First-principles data

rev-vdW-DF2 + harmonic transition-state theory run on O in-diffusion at the Mo/Si-terminated tetragonal MoSi2(110) surface, O coverage 5.6 nm⁻² (3 per cell), least strongly bound atom, lowest-energy adsorption site → lowest-energy subsurface site (depth ≤ 2.15 Å), others stay on the surface (remark: not checked against measurements; the saddle leads to a state with another adatom moved) finished: log10 of the rate constant in s⁻¹ (200 °C) = -7.6, log10 of the rate constant in s⁻¹ (300 °C) = -3.9, log10 of the rate constant in s⁻¹ (400 °C) = -1.4
DFT-HSE06 run on hexagonal boron nitride, nearest-neighbor H_i–O_N pair, at the measured lattice, charge +1, spin 1/2, about Cs symmetry, nucleus: N with 3 B at 1.44 to 1.46 Å, 2.16 Å from the atom with the most spin, mean of 2 alike finished: isotropic ¹⁴N hyperfine coupling a = 12.4 MHz, axial ¹⁴N hyperfine coupling b (A∥ = a + 2b) = 7.74 MHz, quadrupole coupling eQVzz/h of ¹⁴N = 0.74 MHz, field-gradient asymmetry η = 0.58, net spin on the atom (in its Voronoi cell) = 0.138 electrons, net s spin on the atom (in its PAW sphere) = 0.006 electrons
RPBE//rev-vdW-DF2 run on reaction Ti(N(CH3)2)2Cl2* → Ti(CH3NCH2)(N(CH3)2)Cl2* + H* on Al-terminated Al3Ti(110) precovered with 17.1 H per nm², surface cell area 1.4 nm² (remark: the layer rearranges into a higher form than its reference, and a lower one may exist; the barrier may be far too high, as the path may not begin at the reactant's lowest pose; the search may have missed a lower arrangement of the layer; the barrier may be too low, as DFT didn't follow the whole path; the reactant is unbound in this method, so this means little) finished: activation barrier from the adsorbed reactant = 1.37 eV
ωB97X-D3(BJ) run on gas-phase hydride-for-chloride exchange Cp2WH2 + TiCl4 → Cp2WHCl + TiHCl3 finished: W-H distance (reacting bond in the first reactant) = 1.70 Å, W-H Mayer bond order (reacting bond in the first reactant) = 0.90, Hirshfeld charge on the W in the first reactant = 0.17 e, Ti-Cl distance (reacting bond in the second reactant) = 2.16 Å, Ti-Cl Mayer bond order (reacting bond in the second reactant) = 1.20, Hirshfeld charge on the Ti in the second reactant = 0.42 e
r2SCAN+rVV10 run on α-cristobalite SiO2(101) with a single-silanol density of 4.9 nm⁻², reaction Mg-O-H* + SiCl4 → Mg-O-SiCl3* + HCl (next cycle's ligand exchange; following O-H* + MgCp2 → O-Mg(C5H5)* + CpH and then O-Mg(C5H5)* + H2O → O-Mg(OH)* + CpH; the grafted Mg is bonded to two O and one OH of the surface), 1.63 nm² supercell (remark: the starting surface has a lower form) finished: change in the cell's outward dipole (after the step, with any gaseous product gone, from the surface before the step) = -0.19 e Å
optB88-vdW on rev-vdW-DF2 geometries run on Co(0001) (clean surface), ordered monolayer of the phosphonic acid C18H39O3P (R-PO(OH)2 → RPO3H* + ½ H2, R = octadecyl), 3.81 molecules/nm², 1 per cell (remark: not checked against measurements; uncertain by about 0.2 μB) finished: change in the ferromagnetic slab's spin moment on coating = 0.0 μB per molecule
HSE06 on r2SCAN geometries run on GaN(0001) with 0.75 ML F (three per four top-layer Ga atoms), recoil ejection of F from the surface, F sitting 0.50 Å below the top atom, 2-fold coordinated to substrate Ga, kicked straight out along the normal, lateral cell area 1.05 nm², 0 K (remark: not checked against measurements) finished: frozen-atom removal energy (to take neutral F far away with every atom frozen) = 5.77 eV
r2SCAN+rVV10 run on monoclinic HfO2(-111) with hydroxyl coverages of 2.3 OH/nm² (terminal) and 2.3 OH/nm² (bridging), reaction O-H* + SiMe3(NHSiMe3) → O-SiMe3* + SiMe3(NH2) (first ligand exchange), 1.31 nm² surface cell (remark: a more strongly bound state lies off this path) finished: zero-point correction to the adsorption energy before reaction = 0.03 eV
r2SCAN+rVV10 run on Mn_4 on Si(111) terminated with 1 ML CH3, counted as one CH3 per top Si atom, most stable three-dimensional or standing geometry finished: shortest Mn-Mn distance within the cluster = 2.73 Å, shortest distance to a surface H atom = 3.08 Å, net Bader charge on the cluster = 0.09 e, net Hirshfeld spin moment on the cluster = 19.7 μB, adhesion energy against the free cluster frozen in this shape (positive if bound) = 0.38 eV
DD-PBE0 on HSE06 geometries run on cubic yttrium sesquioxide in Ia-3, nearest-neighbor O_i–Zr_Y pair, charge 0, spin 1/2, on the Y site with 6 O at a mean 2.28 Å, about C1 symmetry, nucleus: Y with 7 O at 2.23 to 2.52 Å, 2.52 Å from the atom with the most spin (remark: this charge is never the stable one; the isotropic part lacks core polarization) finished: isotropic ⁸⁹Y hyperfine coupling a = -0.54 MHz, axial ⁸⁹Y hyperfine coupling b (A∥ = a + 2b) = -1.43 MHz
r2SCAN+rVV10 run on hydroxylated α-Al2O3(0001) termination with 15.3 μ-OH/nm², N atom (bonded to 2 C and Ta; accepting an H bond from O; one of 3 alike) of intact adsorbed Ta(NtBu)(NMe2)3, areal coverage of 0.73 per square nanometer finished: bond length N-C = 1.46 Å, bond length N-Ta = 2.04 Å, hydrogen-bond length from H to its acceptor (accepted from O) = 1.91 Å, height above the adsorbate-free surface's top heavy atom = 2.7 Å
r2SCAN on HSE06 geometries run on diamond (carbon), nearest-neighbor C_i–Al_C pair, charge 0, spin 1/2, about C1 symmetry, nucleus: C with 4 C at 1.50 to 1.56 Å, 2.18 Å from the atom with the most spin finished: net spin on the atom (in its Voronoi cell) = 0.035 electrons
r2SCAN+rVV10 run on perovskite SrHfO3 with 2 Bi for Sr and 1 Sr vacancy in 8 formula units, lowest arrangement found, stress-free, space group Pm (remark: not checked against measurements) finished: largest displacement of O from its ideal site = 0.53 Å
DFT-HSE06 run on monoclinic zirconium(IV) oxide, Ru_Zr, charge +2, spin 1, about C1 symmetry, nucleus: O with 1 Ru at 2.01 Å and 3 Zr at 2.21 to 2.34 Å, 2.01 Å from the atom with the most spin (remark: the ground state is unsure) finished: principal ¹⁷O hyperfine value (smallest in size) = -3.31 MHz, principal ¹⁷O hyperfine value (middle in size) = 6.63 MHz, principal ¹⁷O hyperfine value (largest in size) = -11.8 MHz, core-polarization part of the isotropic ¹⁷O hyperfine coupling = 2.63 MHz
HSE06 on r2SCAN geometries run on extra thallium atom in porous organosilicate glass (SiCOH) with a 2:3 methyl-to-Si ratio, Fermi energy at midgap (remark: not checked against measurements; the glass is a bond-switching model) finished: most stable charge state = 1 e
ωB97M-V/SMD//B3LYP-D4 run on the aqueous cleavage of the Ti-O bond of Ti(OH)2F-OTi(OH)3 (a cluster model of TiO2) by H3PO4, 3 further explicit waters, etchant at 1 mol/L, a path on which the metal first binds the new group (remark: this method missed its lab check; the change with temperature is unreliable; the vibrations don't confirm a saddle; the metal has fewer neighbors than in many solids, so may react far more easily than its film; the metal may hold too few waters; ωB97M-V's barriers on metals are below measured ones; forms with a further bridge, which can be much lower, were left out) finished: Gibbs energy barrier at 80 °C (largest rise from the reactants or any minimum reached first) = 51.3 kJ/mol, log10 of the Eyring rate per bond in s⁻¹ (80 °C, 1 mol/L of etchant) = 5.3, Gibbs energy barrier at 160 °C (largest rise from the reactants or any minimum reached first) = 53.7 kJ/mol, log10 of the Eyring rate per bond in s⁻¹ (160 °C, 1 mol/L of etchant) = 6.5
r2SCAN+rVV10 run on 6-atom zinc nucleus on the surface of monolayer MoTe2, most stable of the structures adsorbed flat finished: shortest Zn-Zn distance within the cluster = 2.45 Å, shortest distance to a surface Te atom = 3.03 Å, net Bader charge on the cluster = 0.40 e, net Hirshfeld spin moment on the cluster = 0.0 μB, adhesion energy against the free cluster frozen in this shape (positive if bound) = 2.13 eV
r2SCAN with half a core hole run on amorphous In-Ga-Zn oxide (In:Ga:Zn = 2:3:1), O atom (neighbours Ga at 1.82 Å (which has 4 O), Ga at 1.88 Å (4 O), In at 2.23 Å (6 O); 1.76 Å from the defect) at an O vacancy (charge +2; the missing O was bonded to 1 In and 2 Ga; nearest metals Ga at 1.9 Å, Ga at 2.3 Å, In at 2.5 Å, In at 3.0 Å and Ga at 3.2 Å), 1 eV broadening, energy scale calibrated to ZnO's measured peak (remark: such values missed their lab check; a learned potential made the glass) finished: onset of the O K-edge absorption (where the cross-section reaches 0.25 Mb) = 532.68 eV, centroid of the O K-edge absorption (over 528 to 548 eV) = 538.77 eV, peak energy of the O K-edge absorption (1st of 3 peaks) = 535.5 eV, peak energy of the O K-edge absorption (2nd of 3 peaks) = 540.5 eV, peak energy of the O K-edge absorption (3rd of 3 peaks) = 546.4 eV
harmonic transition-state theory on RPBE//rev-vdW-DF2 run on splitting of SiH3CH3* into CH3* + SiH3* on the mixed cobalt/silicon-terminated CoSi2(110) surface (remark: it probably has a faster way to split; only an estimate, as no saddle converged) finished: log10 of the backward rate constant in s⁻¹ (300 °C, per site at unit coverages) = 0.7, log10 of the reaction probability per collision from the gas (300 °C) = -13.2
r2SCAN ΔSCF on HSE06 geometries run on nitrided SiO2 on Si0.75Ge0.25(110) pseudomorphically strained to Si, O atom (bonded to 2 Si at 1.61 to 1.68 Å with an angle of 148°; 3.4 Å from the defect's centre; 0.5 Å into the amorphous SiO2 from the interface) at a Si dangling bond (backed by two Si and one Ge) (charge -1; 0.6 Å into the Si0.75Ge0.25 from the interface) in a stack (remark: atoms' shifts narrowly missed their lab check; one small model of the interface) finished: core-level O 1s binding-energy shift (relative to the mean line inside the amorphous SiO2 without the defect) = -1.24 eV
LAK run on monoclinic Ni3 Sn4 in C2/m (remark: not checked against measurements) finished: ballistic conductance per area (across the (111) plane) = 0.567 ×10¹⁵ S/m², ballistic conductance per area (mean over all planes) = 0.519 ×10¹⁵ S/m²
LC-ωPBE-D3(BJ)/SMD//B3LYP-D4 run on aqueous oxidation of the SiH(OH)-Si back bond at an edge site of an H-capped Si10 cluster modelling silicon (100), by H2O2 with HCl, 3 additional explicit water molecules, 1 M preassociated etchant, stepwise oxidation (remark: this method missed its lab check; the change with temperature is unreliable) finished: log10 of the Eyring rate per bond in s⁻¹ (80 °C, 1 mol/L of preassociated etchant) = -5.6
DFT (LDA) run on perovskite CaTiO3:K,Nb with 1 K_Ca and 1 Nb_Ti per 8 formula units, SQS, no configurational averaging, zero stress, space group: P1, pseudocubic axes: a ≤ b ≤ c (remark: not checked against measurements) finished: lattice constant a = 3.785 Å, lattice constant b = 3.790 Å, lattice constant c = 3.799 Å, volume per formula unit = 54.51 Å³
r2SCAN+rVV10 run on bare (110)-oriented Mo, band of the rock of NH2 bonded to two Mo (one mode per cell) at the reacting site after the step NH3 → NH2* + H* (NH3 dissociates at a bond to H), cell area 1.1 nm² (remark: not checked against measurements; the product may have lower forms) finished: infrared intensity (per cell, field normal to the surface) = 0.0 km/mol
transition-state theory on r2SCAN+rVV10 run on a single Co adatom on bare ZrN(100) (remark: this method missed its lab check on barriers; the program warned about an electronic state) finished: rate per path of hopping in the easiest direction (25 °C) = 4700 s⁻¹, rate per path of hopping in the easiest direction (100 °C) = 310000 s⁻¹, rate per path of hopping in the easiest direction (250 °C) = 3.7e+07 s⁻¹, rate per path of hopping in the easiest direction (400 °C) = 5.3e+08 s⁻¹
r2SCAN with half a core hole run on amorphous In-Zn oxide (In:Zn = 1:1), O atom (of a hydroxyl; neighbours In at 2.13 Å (which has 6 O), In at 2.24 Å (6 O); H at 0.975 Å; 0.98 Å from the defect) at interstitial H (charge +1; as a hydroxyl; nearest metals In at 2.6 Å, In at 2.6 Å, In at 2.8 Å, Zn at 2.9 Å and Zn at 3.1 Å) (remark: such values missed their lab check; a learned potential made the glass) finished: shift of the onset of the O K-edge absorption (relative to the same atom without the defect) = 2.06 eV, shift of the centroid of the O K-edge absorption (relative to the same atom without the defect) = 1.21 eV
r2SCAN with half a core hole run on amorphous indium gallium zinc oxide with an atomic ratio of In:Ga:Zn = 1:2:1, O atom (neighbours Ga at 1.93 Å (which has 5 O), Ga at 1.95 Å (4 O), Zn at 1.98 Å (4 O), Zn at 2.16 Å (5 O)), quenched structure 5, no defects, broadening of 1 eV, energy axis shifted so the ZnO peak matches experiment (remark: not checked against measurements; a learned potential made the glass) finished: peak cross-section of the O K-edge absorption (1st of 2 peaks) = 1.26 Mb, peak cross-section of the O K-edge absorption (2nd of 2 peaks) = 1.08 Mb
G0W0@ωB97X-D3(BJ)//ωB97X-D3(BJ) run on gaseous TaBr5, name: tantalum pentabromide (remark: not checked against measurements) finished: binding energy of occupied level 1 (counted from the highest, with levels of like energy grouped) = 10.2 eV, binding energy of occupied level 2 (counted from the highest, with levels of like energy grouped) = 10.6 eV, binding energy of occupied level 3 (counted from the highest, with levels of like energy grouped) = 11.2 eV, binding energy of occupied level 4 (counted from the highest, with levels of like energy grouped) = 12.2 eV, binding energy of occupied level 5 (counted from the highest, with levels of like energy grouped) = 12.8 eV, binding energy of occupied level 6 (counted from the highest, with levels of like energy grouped) = 13.1 eV
DFT-r2SCAN run on hexagonal carborundum (SiC) in P63mc, polytype 6H finished: lattice constant a = 3.077 Å, lattice constant c = 15.102 Å
r2SCAN on r2SCAN+rVV10 geometries run on free-standing (111) slab of nonpolar orthorhombic (Pbcn) Hf0.5Zr0.5O2 with 5 cation layers, Miller indices referred to a 4.9 × 5.7 × 5.2 Å cell, alternating Hf and Zr planes, 2 O each replaced by 2 F per surface per 48 Å² cell (remark: not checked against measurements; the bare film is only metastable) finished: energy change from the bare film (per O replaced by 2 F, taking up HF and giving off H2O, negative if favorable) = -2.534 eV
PBE0-D3(BJ)/SMD//B3LYP-D4 run on aqueous cleavage of the Hf-N bond of Hf(NH2)3-NHHf(NH2)3 (a cluster model of a nitrogen-rich nitride of Hf) by F⁻, 3 additional explicit water molecules, 1 M etchant, pathway in which the metal first binds the incoming group (remark: this method missed its lab check; includes the metal's uptake of water; the metal may hold too few waters; forms with a further bridge, which can be much lower, were left out) finished: Gibbs energy of the first intermediate relative to the separated reactants (with the bond whole and a new group other than water on the metal, 25 °C) = -300.7 kJ/mol, Gibbs energy of the second transition state relative to the separated reactants (H transfer, 25 °C) = -277.4 kJ/mol, Gibbs energy of the second intermediate relative to the separated reactants (with the bond whole and a new group other than water on the metal, 25 °C) = -282.4 kJ/mol, Gibbs energy of the third transition state relative to the separated reactants (Hf-N breaks, 25 °C) = -250.7 kJ/mol
DFT (LDA) run on a bilayer of PtSSe (Se-Pt-S from the bottom) on H-MoTe2 sliding from AbA BaC to AbA CbA stacking, sites lettered from the bottom, anions in capitals, strained to a common lattice (remark: not checked against measurements) finished: lattice constant = 3.526 Å, change in the electrostatic potential step (vacuum above minus below) = -44.8 mV, switchable 2D polarization (half the magnitude of the change in the vertical dipole per area) = 0.198 pC/m, sliding barrier (out of AbA BaC stacking) = 39.18 meV per unit cell, sliding barrier per area (out of AbA BaC stacking) = 3.639 meV/Å², sliding barrier (out of AbA CbA stacking) = 7.35 meV per unit cell